First-principles data

With PBE, we obtain for BaSrHfTiO6 [#47] a density of 6.689 g/cm³, a mean distance to the nearest neighbour of 2.182 Å, a lattice constant a of 4.098 Å, a lattice constant b of 5.757 Å, a lattice constant c of 5.759 Å and a mean distance from Ti to its 5 nearest neighbours of 1.997 Å.

Calculations on the (010) surface of GeSi2N4 [P21/m] (4.4 Å film) with PBE+D3(BJ) yield an electron affinity of 5.2 eV.

Calculations on SrPd2Ge2 (1 0 0) [#139] (8.7 Å film) with optB88-vdW yield a work function of 4.0 eV.

Calculations on fluorine incorporated on the oxygen sublattice in ferroelectric sodium nitrite (1 in 16) with PBEsol yield a theoretical gap between filled and empty levels of 0.859 eV.